First-principles data

α-cristobalite SiO2(101) with a single-silanol density of 4.9 nm⁻², loss peak (mostly the O-H stretch of hydrogen-bonded OH bonded to Si; the higher in wavenumber of 2 such) in the infrared difference spectrum (after less before, reacting groups only, field normal to the surface, 20 cm-1 line width) of the step Ge-O-H* + Hf(NMe2)4 → Ge-O-Hf(NMe2)3* + HNMe2 (earlier: GeCl4 binds at O-H and loses Cl as HCl, then H2O replaces the grafted group's Cl with OH, releasing HCl (three times)), 1.6 nm² supercell by r²SCAN+rVV10 (remark: such values missed their lab check in r2SCAN+rVV10; the product may have lower forms) → harmonic vibrational wavenumber ν̃ 3620 cm⁻¹
clean silicon (111)-2×2 with adatoms, band of the Si-H stretch of SiH bonded to two Cl and Si (one mode per cell) at the reacting site after the step SiH2Cl2(g) → SiHCl2* + H* (at an adatom and the nearest rest atom (bare Si and bare Si)), 1.5 nm² supercell by rev-vdW-DF2 (remark: the product may have lower forms) → harmonic vibrational wavenumber ν̃ 2146 cm⁻¹
bare monoclinic ZrO2(-111), band of the antisymmetric C-H stretch of CH3 bonded to N (the lower in wavenumber of 2 such; one mode per cell) at the reacting site after the step SiMe3(NMe2) → SiMe3* + NMe2*, 1.3 nm² cell by PBEsol (remark: such values missed their lab check in r2SCAN+rVV10; the product may have lower forms) → harmonic vibrational wavenumber ν̃ 2931 cm⁻¹
bare rhodium (111) substrate, band of the umbrella of CH3 bonded to O (one mode per cell) at the reacting site before the step OMe* → O* + CH3* (earlier: OMe is adsorbed alone), 1.0 nm² supercell by rev-vdW-DF2 (remark: such values missed their lab check in r2SCAN+rVV10) → harmonic vibrational wavenumber ν̃ 1395 cm⁻¹
baddeleyite-type hafnium dioxide, substitutional C on the O site paired with substitutional La on the Hf site, charge -1, at a 4-fold site of O, C1 symmetry, local vibrational mode: the only one, an asymmetric Hf-C-Hf stretch by r2SCAN (remark: its lab check passed, but had no case like this) → ω_harm 886 cm⁻¹, harmonic frequency with ¹³C substituted for ¹²C at the defect C atom 857 cm⁻¹
β-Si3N4(0001) surface terminated with 6.0 NH2 and 6.0 NH per nm², band of the antisymmetric C-H stretch of CH2 bonded to C and N (mixed with the C-H stretch of CH3 bonded to N; one mode per cell) at the reacting site before the step N-Hf(NH2)(NEtMe)2* + NH3 → N-Hf(NH2)2(NEtMe)* + HNEtMe (earlier: Hf(NEtMe)4 binds at N-H and loses NEtMe as HNEtMe, then NH3 replaces the grafted group's NEtMe with NH2, releasing HNEtMe), 1.5 nm² supercell by PBEsol (remark: such values missed their lab check in r2SCAN+rVV10) → harmonic vibrational wavenumber ν̃ 2824 cm⁻¹
zircon-type hafnium orthosilicate, substitutional B on the Si site paired with Si on the Hf site, charge -2, Cs symmetry, local vibrational mode: the highest of 3, in a phonon gap by r2SCAN (remark: its lab check passed, but had no case like this) → ω_harm 814 cm⁻¹, harmonic vibrational frequency with the defect's ¹¹B replaced by ¹⁰B 827 cm⁻¹
bare iridium (111) substrate, band of the bend of CH bonded to two C and Pt (mixed with the C-C stretch of CH bonded to two C and Pt; the highest in wavenumber of 4 such; one mode per cell) at the reacting site after the step Pt(MeCp)Me3 → C9H15Pt* + H* (Pt(MeCp)Me3 dissociates at a C-H bond of the ring's methyl), 1.0 nm² supercell by rev-vdW-DF2 (remark: such values missed their lab check in r2SCAN+rVV10; the product may have lower forms) → harmonic vibrational wavenumber ν̃ 1318 cm⁻¹
gallium(III) nitride, substitutional Li on the Ga site paired with substitutional Mn on the Ga site, charge -1, Cs symmetry, local vibrational mode: the 5th highest of 7, in a phonon gap by r2SCAN (remark: its lab check passed, but had no case like this) → ω_harm 418 cm⁻¹, ω_harm (⁶Li substituted for ⁷Li at the defect Li) 427 cm⁻¹, harmonic LVM frequency for ¹⁵N instead of ¹⁴N at one nitrogen located 2.02 Å from the defect lithium 414 cm⁻¹
germanium, substitutional C impurity paired with a substitutional N impurity, at the measured lattice, charge -1, C3v symmetry, local vibrational mode: the 3rd highest of 3, shared by the defect's N and C by RPBE (remark: the cell may be too small) → vibrational wavenumber in the harmonic approximation using a cell with 64 sites and a single k point 304 cm⁻¹
bare Ru(0001), band of the C-C stretch of CH3 bonded to C (mixed with the rock of CH3 bonded to C; the higher in wavenumber of 2 such; one mode per cell) at the reacting site after the step AlMe2(OiPr) → AlMe(OiPr)* + Me*, 1.0 nm² cell by r²SCAN+rVV10 (remark: such values missed their lab check in r2SCAN+rVV10; the product may have lower forms) → harmonic vibrational wavenumber ν̃ 1144 cm⁻¹, harmonic wavenumber ν̃ of the deuterated analogue (D instead of H) 907 cm⁻¹
4H-silicon carbide, C on the Si site paired with substitutional Ti on the Si site, 4H polytype, charge -1, C1 symmetry, local vibrational mode: the 4th highest of 5, mostly of atoms other than the defect's C, in a phonon gap by r2SCAN (remark: its lab check passed, but had no case like this) → ω_harm 684 cm⁻¹
bare InP(110), band of the rock of CH3 bonded to Si (mixed with the antisymmetric Si-C stretch of CH3 bonded to Si; the 3rd highest in wavenumber of 4 such; 2 modes per cell) at the reacting site after the step SiMe3(NMe2) → SiMe3* + NMe2*, 1.5 nm² cell by rev-vdW-DF2 (remark: the product may have lower forms) → harmonic freq. (intensity-weighted avg.) 738 cm⁻¹
amorphous InGaZnO4 with 6.9 OH per nm², loss peak (mostly the O-H stretch of hydrogen-bonded OH bonded to Ga and In) in the infrared difference spectrum (after less before, reacting groups only, field normal to the surface, 20 cm-1 line width) of the step O-AlCl2* + H2O → O-AlCl(OH)* + HCl (earlier: AlCl3 monomer binds at O-H and loses Cl as HCl), 1.2 nm² cell by r²SCAN+rVV10 (remark: such values missed their lab check in r2SCAN+rVV10; one small patch, and a learned potential made the glass; noisy force constants; the product may have lower forms) → harmonic vibrational wavenumber ν̃ 3340 cm⁻¹
aluminum arsenide, substitutional C on the As site paired with a vacancy on the As sublattice, charge +2, Cs symmetry, local vibrational mode: the 3rd highest of 8, mainly a stretch of Al-C by RPBE at r²SCAN's lattice (remark: the structure may be metastable in r2SCAN) → vibrational wavenumber in the harmonic approximation using a cell with 64 sites and a single k point 564 cm⁻¹
Mo(110) with a (2×1) half-layer of O in threefold hollows, band of the in-plane vibration of H bonded to three Mo (the lower in wavenumber of 2 such; one mode per cell) at the reacting site after the step N2H4 → NHNH2* + H* (N2H4 dissociates at a bond to H), 1.1 nm² supercell by r²SCAN+rVV10 (remark: such values missed their lab check in r2SCAN+rVV10; the product may have lower forms) → harmonic vibrational wavenumber ν̃ 478 cm⁻¹, harmonic wavenumber ν̃ of the deuterated analogue (D instead of H) 340 cm⁻¹
β-Ga2O3 (space group C2/m), Be on Ga's site next to Ca on Ga's site, charge 0, at a 6-fold site of Ga and a 4-fold site of Ga, C1 symmetry, local vibrational mode: the 2nd highest of 2, shared by the defect's O and Be by PBEsol at r²SCAN's lattice (remark: its lab check passed, but had no case like this) → ω_harm 881 cm⁻¹